3C-SiC in F-43m by r2SCAN => energy relative to the R3m structure -0.72 meV/atom